Q: What does r2SCAN with HSE06 band edges give for a C-site vacancy in 8H-silicon carbide (site 2b at 1/3 2/3 0.22)?
A: The zero phonon line (hole capture at charge +1) is 1.67 eV, the relaxation energy (hole capture at charge +1) is 0.55 eV, the mean phonon energy (hole capture at charge +1) is 67 meV, the lower bound on the Huang Rhys factor (hole capture at charge +1) is 8.2, the classical barrier to nonradiative capture (hole capture at charge +1) is 0.57 eV and the emission peak if radiative (hole capture at charge +1) is 1.12 eV.

Task: estimate the HSE result for substitutional Ti on the Hf site in ferroelectric orthorhombic hafnia.
Answer: zero phonon line (hole capture at charge -1) 3.58 eV, relaxation energy (hole capture at charge -1) 1.05 eV, mean phonon energy (hole capture at charge -1) 70 meV, lower bound on the Huang Rhys factor (hole capture at charge -1) 15.1, classical barrier to nonradiative capture (hole capture at charge -1) 1.52 eV and emission peak if radiative (hole capture at charge -1) 2.53 eV

Task: estimate the HSE result for a Ni interstitial in polar orthorhombic zirconium dioxide.
Answer: zero phonon line (hole capture at charge +1) 2.84 eV, relaxation energy (hole capture at charge +1) 1.35 eV, emission peak if radiative (hole capture at charge +1) 1.48 eV and emission width at 300 K (hole capture at charge +1) 0.73 eV

Task: estimate the r2SCAN with HSE06 band edges result for a Li interstitial defect (Li_i) in CdSO4·H2O [P2_1/c] (remark: further charges may be stable).
Answer: zero phonon line (hole capture at charge 0) 4.47 eV, relaxation energy (hole capture at charge 0) 1.90 eV, mean phonon energy (hole capture at charge 0) 61 meV, classical barrier to nonradiative capture (hole capture at charge 0) 0.87 eV, emission peak if radiative (hole capture at charge 0) 2.57 eV and emission width at 300 K (hole capture at charge 0) 0.88 eV